According to transition-state theory with Eckart tunneling on PBE0-D3(BJ)//ωB97X-D3(BJ), the gas-phase oxidative addition Ir(hfac)(CO) + N2H4 → Ir(hfac)(NH2)2(CO) (hfac: hexafluoroacetylacetonate) (remark: the same calculation in ωB97M-V missed its lab check on rates; spin-contaminated; overstated, as the saddle lies below the reactants; may be far slower at low pressure) has a log₁₀ of the second-order rate constant (cm³ molecule⁻¹ s⁻¹) in the infinite-pressure limit at 100 °C of -12.5, a log₁₀ of the second-order rate constant (cm³ molecule⁻¹ s⁻¹) in the infinite-pressure limit at 200 °C of -12.9, a log₁₀ of the second-order rate constant (cm³ molecule⁻¹ s⁻¹) in the infinite-pressure limit at 300 °C of -13.1 and a log₁₀ of the second-order rate constant (cm³ molecule⁻¹ s⁻¹) in the infinite-pressure limit at 400 °C of -13.2.

According to transition-state theory with Eckart tunneling on PBE0-D3(BJ)//ωB97X-D3(BJ), the gas-phase protolysis TaH3Cp2 + CH3OH → TaH3(CH3O)Cp + CpH (remark: the same calculation in ωB97M-V missed its lab check on rates) has a log₁₀ of the second-order rate constant (cm³ molecule⁻¹ s⁻¹) in the infinite-pressure limit at 100 °C of -32.3, a log₁₀ of the second-order rate constant (cm³ molecule⁻¹ s⁻¹) in the infinite-pressure limit at 200 °C of -28.4, a log₁₀ of the second-order rate constant (cm³ molecule⁻¹ s⁻¹) in the infinite-pressure limit at 300 °C of -25.8 and a log₁₀ of the second-order rate constant (cm³ molecule⁻¹ s⁻¹) in the infinite-pressure limit at 400 °C of -24.0.

At the transition-state theory with Eckart tunneling on r2SCAN-D4//ωB97X-D3(BJ) level, the gas-phase reaction PtClI(CO)$_2$ + HI → PtI$_2$(CO)$_2$ + HCl (remark: the same calculation in ωB97M-V missed its lab check on rates) shows a log₁₀ of the second-order rate constant (cm³ molecule⁻¹ s⁻¹) in the infinite-pressure limit at 100 °C of -19.5, a log₁₀ of the second-order rate constant (cm³ molecule⁻¹ s⁻¹) in the infinite-pressure limit at 200 °C of -18.3, a log₁₀ of the second-order rate constant (cm³ molecule⁻¹ s⁻¹) in the infinite-pressure limit at 300 °C of -17.5 and a log₁₀ of the second-order rate constant (cm³ molecule⁻¹ s⁻¹) in the infinite-pressure limit at 400 °C of -16.9.

According to transition-state theory with Eckart tunneling on PBE0-D3(BJ)//ωB97X-D3(BJ), the insertion reaction SiH$_2$I$_2$ + SiHCl → SiH$_2$ISiHClI in the gas phase (remark: the same calculation in ωB97M-V missed its lab check on rates; overstated, as the saddle lies below the reactants; may be far slower at low pressure) has a log₁₀ of the second-order rate constant (cm³ molecule⁻¹ s⁻¹) in the infinite-pressure limit at 100 °C of -9.7, a log₁₀ of the second-order rate constant (cm³ molecule⁻¹ s⁻¹) in the infinite-pressure limit at 200 °C of -10.5, a log₁₀ of the second-order rate constant (cm³ molecule⁻¹ s⁻¹) in the infinite-pressure limit at 300 °C of -11.1 and a log₁₀ of the second-order rate constant (cm³ molecule⁻¹ s⁻¹) in the infinite-pressure limit at 400 °C of -11.6.

According to transition-state theory with Eckart tunneling on PBE0-D3(BJ)//ωB97X-D3(BJ) (ωB97X-V for some structures), the gas-phase reaction MoO2Br2 + Si(NH2)4 → MoO2(NH2)Br + SiBr(NH2)3 (second reactant: a molecular model of an amino group; surface modeled: silicon nitride) (remark: not checked against measurements; the pair has a much lower bound form, so the molecule may stay on the site instead; another of the model's groups binds in the highest saddle, which may lie too low; a lower saddle may exist; overstated, as the saddle lies below the reactants) has a log₁₀ of the second-order rate constant (cm³ molecule⁻¹ s⁻¹) in the infinite-pressure limit at 100 °C of -15.4, a log₁₀ of the second-order rate constant (cm³ molecule⁻¹ s⁻¹) in the infinite-pressure limit at 200 °C of -15.7, a log₁₀ of the second-order rate constant (cm³ molecule⁻¹ s⁻¹) in the infinite-pressure limit at 300 °C of -15.8 and a log₁₀ of the second-order rate constant (cm³ molecule⁻¹ s⁻¹) in the infinite-pressure limit at 400 °C of -15.9.

At the transition-state theory with Eckart tunneling on r2SCAN-D4//ωB97X-D3(BJ) level, OsO$_4$ + N$_2$H$_4$ → OsO$_3$(NH$_2$NH)(OH) (addition, gas phase) (remark: not checked against measurements; part of the path wasn't followed, so the barrier may be higher; may be far slower at low pressure) shows a log₁₀ of the second-order rate constant (cm³ molecule⁻¹ s⁻¹) in the infinite-pressure limit at 100 °C of -23.7, a log₁₀ of the second-order rate constant (cm³ molecule⁻¹ s⁻¹) in the infinite-pressure limit at 200 °C of -21.6, a log₁₀ of the second-order rate constant (cm³ molecule⁻¹ s⁻¹) in the infinite-pressure limit at 300 °C of -20.2 and a log₁₀ of the second-order rate constant (cm³ molecule⁻¹ s⁻¹) in the infinite-pressure limit at 400 °C of -19.2.

According to transition-state theory with Eckart tunneling on ωB97M-V//ωB97X-D3(BJ), the gas-phase addition of SiH$_2$Cl$_2$ to Nb((CH$_3$)$_3$CN)(N(CH$_3$)$_2$)3 giving Nb(SiH$_2$ClNC(CH$_3$)$_3$)(N(CH$_3$)$_2$)3Cl (remark: not checked against measurements; a far lower saddle may exist; overstated, as the saddle lies below the reactants; may be far slower at low pressure) has a log₁₀ of the second-order rate constant (cm³ molecule⁻¹ s⁻¹) in the infinite-pressure limit at 100 °C of -15.9, a log₁₀ of the second-order rate constant (cm³ molecule⁻¹ s⁻¹) in the infinite-pressure limit at 200 °C of -15.9, a log₁₀ of the second-order rate constant (cm³ molecule⁻¹ s⁻¹) in the infinite-pressure limit at 300 °C of -15.9 and a log₁₀ of the second-order rate constant (cm³ molecule⁻¹ s⁻¹) in the infinite-pressure limit at 400 °C of -15.9.

At the transition-state theory with Eckart tunneling on r2SCAN-D4//ωB97X-D3(BJ) level, the exchange reaction Ti(CH$_3$)Cl$_3$(g) + SiH$_2$I$_2$(g) → TiCl$_3$I(g) + SiH$_2$ICH$_3$(g) (remark: not checked against measurements) shows a log₁₀ of the second-order rate constant (cm³ molecule⁻¹ s⁻¹) in the infinite-pressure limit at 100 °C of -30.8, a log₁₀ of the second-order rate constant (cm³ molecule⁻¹ s⁻¹) in the infinite-pressure limit at 200 °C of -27.8, a log₁₀ of the second-order rate constant (cm³ molecule⁻¹ s⁻¹) in the infinite-pressure limit at 300 °C of -25.8 and a log₁₀ of the second-order rate constant (cm³ molecule⁻¹ s⁻¹) in the infinite-pressure limit at 400 °C of -24.4.

At the transition-state theory with Eckart tunneling on r2SCAN-D4//ωB97X-D3(BJ) level, the silylation channel of the gas-phase NbCl$_5$ + Si$_2$Cl$_6$ reaction leading to Nb(SiCl$_3$)Cl$_4$ + SiCl$_4$ (remark: not checked against measurements) shows a log₁₀ of the second-order rate constant (cm³ molecule⁻¹ s⁻¹) in the infinite-pressure limit at 100 °C of -40.2, a log₁₀ of the second-order rate constant (cm³ molecule⁻¹ s⁻¹) in the infinite-pressure limit at 200 °C of -35.0, a log₁₀ of the second-order rate constant (cm³ molecule⁻¹ s⁻¹) in the infinite-pressure limit at 300 °C of -31.6 and a log₁₀ of the second-order rate constant (cm³ molecule⁻¹ s⁻¹) in the infinite-pressure limit at 400 °C of -29.2.

At the transition-state theory with Eckart tunneling on PBE0-D3(BJ)//ωB97X-D3(BJ) (ωB97X-V for some structures) level, the insertion reaction RuOF$_4$ + SiF$_2$ → RuO(SiF$_3$)F$_3$ in the gas phase (remark: the same calculation in ωB97M-V missed its lab check on rates; overstated, as the saddle lies below the reactants; may be far slower at low pressure) shows a log₁₀ of the second-order rate constant (cm³ molecule⁻¹ s⁻¹) in the infinite-pressure limit at 100 °C of -13.4, a log₁₀ of the second-order rate constant (cm³ molecule⁻¹ s⁻¹) in the infinite-pressure limit at 200 °C of -13.5, a log₁₀ of the second-order rate constant (cm³ molecule⁻¹ s⁻¹) in the infinite-pressure limit at 300 °C of -13.6 and a log₁₀ of the second-order rate constant (cm³ molecule⁻¹ s⁻¹) in the infinite-pressure limit at 400 °C of -13.6.

At the transition-state theory with Eckart tunneling on ωB97M-V//ωB97X-D3(BJ) level, the gas-phase protolysis InCp + CH3SH → In(CH3S) + CpH (remark: this method missed its lab check on rates) shows a log₁₀ of the second-order rate constant (cm³ molecule⁻¹ s⁻¹) in the infinite-pressure limit at 100 °C of -23.4, a log₁₀ of the second-order rate constant (cm³ molecule⁻¹ s⁻¹) in the infinite-pressure limit at 200 °C of -21.4, a log₁₀ of the second-order rate constant (cm³ molecule⁻¹ s⁻¹) in the infinite-pressure limit at 300 °C of -20.0 and a log₁₀ of the second-order rate constant (cm³ molecule⁻¹ s⁻¹) in the infinite-pressure limit at 400 °C of -19.0.

At the transition-state theory with Eckart tunneling on PBE0-D3(BJ)//ωB97X-D3(BJ) level, the gas-phase ligand exchange Ni(CH2CHCH2)2 + SiCl(CH3)3 → Ni(CH2CHCH2)Cl + Si(CH2CHCH2)(CH3)3 (remark: not checked against measurements) shows a log₁₀ of the second-order rate constant (cm³ molecule⁻¹ s⁻¹) in the infinite-pressure limit at 100 °C of -31.1, a log₁₀ of the second-order rate constant (cm³ molecule⁻¹ s⁻¹) in the infinite-pressure limit at 200 °C of -27.7, a log₁₀ of the second-order rate constant (cm³ molecule⁻¹ s⁻¹) in the infinite-pressure limit at 300 °C of -25.5 and a log₁₀ of the second-order rate constant (cm³ molecule⁻¹ s⁻¹) in the infinite-pressure limit at 400 °C of -23.9.

At the transition-state theory with Eckart tunneling on PW6B95-D3(BJ)//ωB97X-D3(BJ) level, the gas-phase protolysis TaCl5 + CH3SH → Ta(CH3S)Cl4 + HCl (remark: the same calculation in ωB97M-V missed its lab check on rates) shows a log₁₀ of the second-order rate constant (cm³ molecule⁻¹ s⁻¹) in the infinite-pressure limit at 100 °C of -17.1, a log₁₀ of the second-order rate constant (cm³ molecule⁻¹ s⁻¹) in the infinite-pressure limit at 200 °C of -16.5, a log₁₀ of the second-order rate constant (cm³ molecule⁻¹ s⁻¹) in the infinite-pressure limit at 300 °C of -16.0 and a log₁₀ of the second-order rate constant (cm³ molecule⁻¹ s⁻¹) in the infinite-pressure limit at 400 °C of -15.7.

According to transition-state theory with Eckart tunneling on ωB97M-V//ωB97X-D3(BJ), the gas-phase reaction SiH(CH$_3$)$_3$ + CH$_3$CH$_2$OH → Si(CH$_3$)$_3$(OCH$_2$CH$_3$) + H$_2$ (remark: this method missed its lab check on rates) has a log₁₀ of the second-order rate constant (cm³ molecule⁻¹ s⁻¹) in the infinite-pressure limit at 100 °C of -33.9, a log₁₀ of the second-order rate constant (cm³ molecule⁻¹ s⁻¹) in the infinite-pressure limit at 200 °C of -29.8, a log₁₀ of the second-order rate constant (cm³ molecule⁻¹ s⁻¹) in the infinite-pressure limit at 300 °C of -27.2 and a log₁₀ of the second-order rate constant (cm³ molecule⁻¹ s⁻¹) in the infinite-pressure limit at 400 °C of -25.3.

At the transition-state theory with Eckart tunneling on PBE0-D3(BJ)//ωB97X-D3(BJ) level, the exchange reaction Ti(CH$_3$)$_2$I$_2$(g) + Al(CH$_3$)$_3$(g) → Ti(CH$_3$)$_3$I(g) + Al(CH$_3$)$_2$I(g) (remark: not checked against measurements; a lower saddle may exist; part of the path wasn't followed, so the barrier may be higher) shows a log₁₀ of the second-order rate constant (cm³ molecule⁻¹ s⁻¹) in the infinite-pressure limit at 100 °C of -18.3, a log₁₀ of the second-order rate constant (cm³ molecule⁻¹ s⁻¹) in the infinite-pressure limit at 200 °C of -17.7, a log₁₀ of the second-order rate constant (cm³ molecule⁻¹ s⁻¹) in the infinite-pressure limit at 300 °C of -17.3 and a log₁₀ of the second-order rate constant (cm³ molecule⁻¹ s⁻¹) in the infinite-pressure limit at 400 °C of -17.0.

According to transition-state theory with Eckart tunneling on ωB97M-V//ωB97X-D3(BJ), the silylation channel of the gas-phase GeH$_4$ + SiH$_2$Cl$_2$ reaction leading to GeH$_3$SiHCl$_2$ + H$_2$ (remark: not checked against measurements) has a log₁₀ of the second-order rate constant (cm³ molecule⁻¹ s⁻¹) in the infinite-pressure limit at 100 °C of -50.0, a log₁₀ of the second-order rate constant (cm³ molecule⁻¹ s⁻¹) in the infinite-pressure limit at 200 °C of -42.2, a log₁₀ of the second-order rate constant (cm³ molecule⁻¹ s⁻¹) in the infinite-pressure limit at 300 °C of -37.1 and a log₁₀ of the second-order rate constant (cm³ molecule⁻¹ s⁻¹) in the infinite-pressure limit at 400 °C of -33.4.

According to transition-state theory with Eckart tunneling on PW6B95-D3(BJ)//ωB97X-D3(BJ), the gas-phase ligand exchange HfH2(CH3O)2 + AlH3 → HfH3(CH3O) + AlH2(CH3O) (remark: not checked against measurements; in ωB97M-V at 300 °C it's limited by the products' separation, so only an upper bound; overstated, as the saddle lies below the reactants; the pair may be trapped as a complex) has a log₁₀ of the second-order rate constant (cm³ molecule⁻¹ s⁻¹) in the infinite-pressure limit at 100 °C of -19.0, a log₁₀ of the second-order rate constant (cm³ molecule⁻¹ s⁻¹) in the infinite-pressure limit at 200 °C of -16.8, a log₁₀ of the second-order rate constant (cm³ molecule⁻¹ s⁻¹) in the infinite-pressure limit at 300 °C of -15.4 and a log₁₀ of the second-order rate constant (cm³ molecule⁻¹ s⁻¹) in the infinite-pressure limit at 400 °C of -14.4.

According to transition-state theory with Eckart tunneling on ωB97M-V//ωB97X-D3(BJ), the gas-phase abstraction Ni(Me-amd)2 + H → Ni(CH3NC(CH3)NCH2)(Me-amd) + H2 (Me-amd: N,N'-dimethylacetamidinate) (remark: not checked against measurements; spin-contaminated) has a log₁₀ of the second-order rate constant (cm³ molecule⁻¹ s⁻¹) in the infinite-pressure limit at 100 °C of -11.5, a log₁₀ of the second-order rate constant (cm³ molecule⁻¹ s⁻¹) in the infinite-pressure limit at 200 °C of -11.4, a log₁₀ of the second-order rate constant (cm³ molecule⁻¹ s⁻¹) in the infinite-pressure limit at 300 °C of -11.3 and a log₁₀ of the second-order rate constant (cm³ molecule⁻¹ s⁻¹) in the infinite-pressure limit at 400 °C of -11.2.

According to transition-state theory with Eckart tunneling on ωB97M-V//ωB97X-D3(BJ), the gas-phase abstraction Ir(acac)(cod) + CH3 → Ir(CH3C(O)CHC(CH2)O)(cod) + CH4 (acac: acetylacetonate, cod: 1,5-cyclooctadiene) (remark: not checked against measurements) has a log₁₀ of the second-order rate constant (cm³ molecule⁻¹ s⁻¹) in the infinite-pressure limit at 100 °C of -17.8, a log₁₀ of the second-order rate constant (cm³ molecule⁻¹ s⁻¹) in the infinite-pressure limit at 200 °C of -16.9, a log₁₀ of the second-order rate constant (cm³ molecule⁻¹ s⁻¹) in the infinite-pressure limit at 300 °C of -16.2 and a log₁₀ of the second-order rate constant (cm³ molecule⁻¹ s⁻¹) in the infinite-pressure limit at 400 °C of -15.7.

At the transition-state theory with Eckart tunneling on r2SCAN-D4//ωB97X-D3(BJ) level, the exchange reaction BBr$_3$(g) + GeH$_4$(g) → BHBr$_2$(g) + GeH$_3$Br(g) (remark: not checked against measurements) shows a log₁₀ of the second-order rate constant (cm³ molecule⁻¹ s⁻¹) in the infinite-pressure limit at 100 °C of -25.9, a log₁₀ of the second-order rate constant (cm³ molecule⁻¹ s⁻¹) in the infinite-pressure limit at 200 °C of -23.2, a log₁₀ of the second-order rate constant (cm³ molecule⁻¹ s⁻¹) in the infinite-pressure limit at 300 °C of -21.4 and a log₁₀ of the second-order rate constant (cm³ molecule⁻¹ s⁻¹) in the infinite-pressure limit at 400 °C of -20.2.

According to transition-state theory with Eckart tunneling on ωB97M-V//ωB97X-D3(BJ), the gas-phase reaction Ta(NH$_2$)$_2$Cl$_3$ + NH$_3$ → Ta(NH$_2$)$_3$Cl$_2$ + HCl (remark: this method missed its lab check on rates) has a log₁₀ of the second-order rate constant (cm³ molecule⁻¹ s⁻¹) in the infinite-pressure limit at 100 °C of -19.4, a log₁₀ of the second-order rate constant (cm³ molecule⁻¹ s⁻¹) in the infinite-pressure limit at 200 °C of -18.2, a log₁₀ of the second-order rate constant (cm³ molecule⁻¹ s⁻¹) in the infinite-pressure limit at 300 °C of -17.4 and a log₁₀ of the second-order rate constant (cm³ molecule⁻¹ s⁻¹) in the infinite-pressure limit at 400 °C of -16.8.

At the transition-state theory with Eckart tunneling on ωB97M-V//ωB97X-D3(BJ) level, the gas-phase reaction MoH2Cp2 + C6H5OH → MoH2(OC6H5)Cp + CpH (second reactant: a molecular model of a phenolic hydroxyl; surface modeled: an oxidised carbon mask, or a resist) (remark: not checked against measurements; part of the path wasn't followed, so the barrier may be higher) shows a log₁₀ of the second-order rate constant (cm³ molecule⁻¹ s⁻¹) in the infinite-pressure limit at 100 °C of -39.2, a log₁₀ of the second-order rate constant (cm³ molecule⁻¹ s⁻¹) in the infinite-pressure limit at 200 °C of -34.3, a log₁₀ of the second-order rate constant (cm³ molecule⁻¹ s⁻¹) in the infinite-pressure limit at 300 °C of -31.0 and a log₁₀ of the second-order rate constant (cm³ molecule⁻¹ s⁻¹) in the infinite-pressure limit at 400 °C of -28.7.

According to transition-state theory with Eckart tunneling on PBE0-D3(BJ)//ωB97X-D3(BJ), the exchange reaction Ti(CH$_3$)Cl$_3$(g) + Zn(C$_2$H$_5$)$_2$(g) → Ti(C$_2$H$_5$)Cl$_3$(g) + Zn(C$_2$H$_5$)(CH$_3$)(g) (remark: not checked against measurements; a lower saddle may exist) has a log₁₀ of the second-order rate constant (cm³ molecule⁻¹ s⁻¹) in the infinite-pressure limit at 100 °C of -19.1, a log₁₀ of the second-order rate constant (cm³ molecule⁻¹ s⁻¹) in the infinite-pressure limit at 200 °C of -18.5, a log₁₀ of the second-order rate constant (cm³ molecule⁻¹ s⁻¹) in the infinite-pressure limit at 300 °C of -18.1 and a log₁₀ of the second-order rate constant (cm³ molecule⁻¹ s⁻¹) in the infinite-pressure limit at 400 °C of -17.8.

At the transition-state theory with Eckart tunneling on PW6B95-D3(BJ)//ωB97X-D3(BJ) level, the gas-phase reaction WF$_6$ + CH$_3$CH$_2$OH → W(CH$_3$CH$_2$O)F$_5$ + HF (remark: the same calculation in ωB97M-V missed its lab check on rates) shows a log₁₀ of the second-order rate constant (cm³ molecule⁻¹ s⁻¹) in the infinite-pressure limit at 100 °C of -21.7, a log₁₀ of the second-order rate constant (cm³ molecule⁻¹ s⁻¹) in the infinite-pressure limit at 200 °C of -20.2, a log₁₀ of the second-order rate constant (cm³ molecule⁻¹ s⁻¹) in the infinite-pressure limit at 300 °C of -19.2 and a log₁₀ of the second-order rate constant (cm³ molecule⁻¹ s⁻¹) in the infinite-pressure limit at 400 °C of -18.5.

According to transition-state theory with Eckart tunneling on PBE0-D3(BJ)//ωB97X-D3(BJ), gas-phase abstraction from Al(C$_2$H$_5$)$_3$ by NH$_2$ to form Al(C$_2$H$_4$)(C$_2$H$_5$)$_2$ and NH$_3$ (remark: in ωB97M-V at 300 °C it's limited by collisions, so only an upper bound; overstated, as the saddle lies below the reactants) has a log₁₀ of the second-order rate constant (cm³ molecule⁻¹ s⁻¹) in the infinite-pressure limit at 100 °C of -9.2, a log₁₀ of the second-order rate constant (cm³ molecule⁻¹ s⁻¹) in the infinite-pressure limit at 200 °C of -9.2, a log₁₀ of the second-order rate constant (cm³ molecule⁻¹ s⁻¹) in the infinite-pressure limit at 300 °C of -9.1 and a log₁₀ of the second-order rate constant (cm³ molecule⁻¹ s⁻¹) in the infinite-pressure limit at 400 °C of -9.1.

According to transition-state theory with Eckart tunneling on PBE0-D3(BJ)//ωB97X-D3(BJ), the gas-phase protolysis Pt(MeCp)(CH3)3 + CH3CH2OH → Pt(CH3CH2O)(MeCp)(CH3)2 + CH4 (remark: the same calculation in ωB97M-V missed its lab check on rates) has a log₁₀ of the second-order rate constant (cm³ molecule⁻¹ s⁻¹) in the infinite-pressure limit at 100 °C of -37.7, a log₁₀ of the second-order rate constant (cm³ molecule⁻¹ s⁻¹) in the infinite-pressure limit at 200 °C of -33.1, a log₁₀ of the second-order rate constant (cm³ molecule⁻¹ s⁻¹) in the infinite-pressure limit at 300 °C of -29.9 and a log₁₀ of the second-order rate constant (cm³ molecule⁻¹ s⁻¹) in the infinite-pressure limit at 400 °C of -27.7.

At the transition-state theory with Eckart tunneling on ωB97M-V//ωB97X-D3(BJ) level, the gas-phase protolysis Mo(CH3O)2F4 + CH3OH → Mo(CH3O)3F3 + HF (remark: this method missed its lab check on rates) shows a log₁₀ of the second-order rate constant (cm³ molecule⁻¹ s⁻¹) in the infinite-pressure limit at 100 °C of -21.0, a log₁₀ of the second-order rate constant (cm³ molecule⁻¹ s⁻¹) in the infinite-pressure limit at 200 °C of -19.8, a log₁₀ of the second-order rate constant (cm³ molecule⁻¹ s⁻¹) in the infinite-pressure limit at 300 °C of -18.9 and a log₁₀ of the second-order rate constant (cm³ molecule⁻¹ s⁻¹) in the infinite-pressure limit at 400 °C of -18.3.

At the transition-state theory with Eckart tunneling on r2SCAN-D4//ωB97X-D3(BJ) level, the exchange reaction RuHF$_4$(g) + SiH$_4$(g) → RuH$_2$F$_3$(g) + SiH$_3$F(g) (remark: not checked against measurements; needs a change of spin, so may be far slower) shows a log₁₀(k$_∞$/cm³ molecule⁻¹ s⁻¹) at 100 °C for the quartet pathway of -18.2, a log₁₀(k$_∞$/cm³ molecule⁻¹ s⁻¹) at 200 °C for the quartet pathway of -17.1, a log₁₀(k$_∞$/cm³ molecule⁻¹ s⁻¹) at 300 °C for the quartet pathway of -16.3 and a log₁₀(k$_∞$/cm³ molecule⁻¹ s⁻¹) at 400 °C for the quartet pathway of -15.7.

According to transition-state theory with Eckart tunneling on PBE0-D3(BJ)//ωB97X-D3(BJ), the gas-phase abstraction Rh(C2H4)2(acac) + NH2 → Rh(CH3C(O)CHC(CH2)O)(C2H4)2 + NH3 (acac: acetylacetonate) (remark: not checked against measurements) has a log₁₀ of the second-order rate constant (cm³ molecule⁻¹ s⁻¹) in the infinite-pressure limit at 100 °C of -14.2, a log₁₀ of the second-order rate constant (cm³ molecule⁻¹ s⁻¹) in the infinite-pressure limit at 200 °C of -14.0, a log₁₀ of the second-order rate constant (cm³ molecule⁻¹ s⁻¹) in the infinite-pressure limit at 300 °C of -13.8 and a log₁₀ of the second-order rate constant (cm³ molecule⁻¹ s⁻¹) in the infinite-pressure limit at 400 °C of -13.7.

At the transition-state theory with Eckart tunneling on r2SCAN-D4//ωB97X-D3(BJ) level, the gas-phase reaction HfCpCl3 + B(OH)(OSiH3)2 → Hf(OB(OSiH3)2)Cl3 + CpH (second reactant: a molecular model of boron's hydroxyl; surface modeled: silica) (remark: not checked against measurements; another of the model's groups binds in the highest saddle, which may lie too low; part of the path wasn't followed, so the barrier may be higher) shows a log₁₀ of the second-order rate constant (cm³ molecule⁻¹ s⁻¹) in the infinite-pressure limit at 100 °C of -23.6, a log₁₀ of the second-order rate constant (cm³ molecule⁻¹ s⁻¹) in the infinite-pressure limit at 200 °C of -22.3, a log₁₀ of the second-order rate constant (cm³ molecule⁻¹ s⁻¹) in the infinite-pressure limit at 300 °C of -21.4 and a log₁₀ of the second-order rate constant (cm³ molecule⁻¹ s⁻¹) in the infinite-pressure limit at 400 °C of -20.7.

According to transition-state theory with Eckart tunneling on PW6B95-D3(BJ)//ωB97X-D3(BJ), the gas-phase protolysis ScCp2Cl + HCOOH → Sc(HCOO)Cp2 + HCl (remark: the same calculation in ωB97M-V missed its lab check on rates; overstated, as the saddle lies below the reactants) has a log₁₀ of the second-order rate constant (cm³ molecule⁻¹ s⁻¹) in the infinite-pressure limit at 100 °C of -12.2, a log₁₀ of the second-order rate constant (cm³ molecule⁻¹ s⁻¹) in the infinite-pressure limit at 200 °C of -12.9, a log₁₀ of the second-order rate constant (cm³ molecule⁻¹ s⁻¹) in the infinite-pressure limit at 300 °C of -13.3 and a log₁₀ of the second-order rate constant (cm³ molecule⁻¹ s⁻¹) in the infinite-pressure limit at 400 °C of -13.5.

According to transition-state theory with Eckart tunneling on ωB97M-V//ωB97X-D3(BJ), the exchange reaction TaF$_5$(g) + SiCl(CH$_3$)$_3$(g) → TaClF$_4$(g) + SiF(CH$_3$)$_3$(g) (remark: not checked against measurements) has a log₁₀ of the second-order rate constant (cm³ molecule⁻¹ s⁻¹) in the infinite-pressure limit at 100 °C of -18.4, a log₁₀ of the second-order rate constant (cm³ molecule⁻¹ s⁻¹) in the infinite-pressure limit at 200 °C of -17.6, a log₁₀ of the second-order rate constant (cm³ molecule⁻¹ s⁻¹) in the infinite-pressure limit at 300 °C of -17.1 and a log₁₀ of the second-order rate constant (cm³ molecule⁻¹ s⁻¹) in the infinite-pressure limit at 400 °C of -16.8.